Computed values

AlAsO4 (P3121), on the lattice of GaAsO4
functional: HSE06@PBE
theoretical lowest direct band-gap energy E_dir: 5.944 eV

ZrNbNi2 (Pm)
functional: PET-OMat-S (machine-learned potential)
lowest zone-centre optic mode frequency (negative when imaginary): 135.0 cm-1

RbCuTiN2 (P-4m2), +3% uniaxial strain along [100]
functional: DFT (PBE)
directional harmonic mean hole mass ⟨1/mh*⟩⁻¹: 1.199 m0

HfNb3O8 (C2/m)
functional: DFT-LDA
E_f: -3.3 eV per atom

2H-SiC (P63mc)
functional: DFT (PBE)
calculated density: 3.170 g/cm^3
mean nearest-neighbor separation: 1.893 angstrom
lattice parameter a: 3.092 angstrom
unit-cell edge length c: 5.074 angstrom
d_min(Si–any atom): 1.893 angstrom
expt.: density = 3.2 g/cm³ (2H wurtzite, single crystal, X-ray density, X-ray diffraction), a = 3.081, c = 5.037 Å (2H, 300 K)

LuNiSi3 (Cmmm)
functional: DFT (PBE)
magnetization M: 0.0 μ_B/atom

Sc6MgCdC2 (Fm-3m), +3% biaxial strain in the (001) plane, other dimensions held
functional: optB88-vdW
DOS near EF (about ±0.2 eV): 1.274 states/eV per atom

Cu3Ge (Pm-3m)
functional: DFT (PBE)
DOS near EF (about ±0.2 eV): 0.327 states/eV per atom
mean Fermi velocity ⟨vF⟩: 9.647 10⁵ m/s
G_VRH: 40.24 GPa
Young's modulus (Voigt–Reuss–Hill average): 108.9 GPa
stiffness matrix element C11: 164.9 GPa
stiffness matrix element C12: 103.3 GPa

rutile ZnF2 (P42/mnm), -3% uniaxial strain along [001]
functional: GW (G0W0@PBE)
theoretical lowest direct band-gap energy E_dir: 7.098 eV
expt.: unstrained ZnF2 (P42/mnm): band gap = 7.0 eV

CoNiB (Ima2)
functional: DFT (PBE)
DOS near EF (about ±0.2 eV): 1.018 states/eV per atom
spin polarization near EF: -35.92 %
largest local magnetic moment (spin contribution): 0.434 Bohr magnetons

CaCu5-type LaNi5 (P6/mmm), -1% biaxial strain in the (0001) plane
functional: DFT-LDA
theoretical electronic band gap: 0.0 eV
expt.: unstrained LaNi5 (Haucke compound, P6/mmm): band gap = 0 eV (a metal, no gap)

GeSi2 (C2/c), -1.2% biaxial strain in the (001) plane
functional: DFT (PBE)
directional harmonic mean hole mass ⟨1/mh*⟩⁻¹: 0.207 m0
strain energy per atom: 3.973 meV/atom
direction-averaged in-plane stress σip (positive for tension): -2.497 GPa

Cs4CdNi3F12 (R-3m), +3.6% biaxial strain in the (0001) plane, other dimensions held
functional: DFT (r2SCAN)
remark: doubtful
electron effective mass: 7.06 m0

B3Al3N4P2 (Cm)
functional: PET-OMat-S (machine-learned potential)
E_f: -0.7 eV per atom

CdI2, sheet
functional: PBE+D3(BJ)
theoretical lowest direct band-gap energy E_dir: 2.648 eV

TiPtSi4 (F222), at 20 GPa
functional: DFT (PBEsol)
lattice parameter a: 4.542 angstrom
lattice parameter b: 7.612 angstrom
unit-cell edge length c: 8.822 angstrom
calculated density: 7.738 g/cm^3
mean nearest-neighbor separation: 2.513 angstrom
average distance from the Pt site to its 10 nearest neighbors: 2.576 angstrom